dissociative ionization of gaseous RhI3 by electron impact to give rearranged RhI2⁺, neutral I and 2 outgoing electrons; PBE0-D3(BJ)//ωB97X-D3(BJ) (remark: not checked against measurements; includes a large, rough spin-orbit shift; a ground state's spin is unsure); Eth (thermochemical, 0 K): 10.34 eV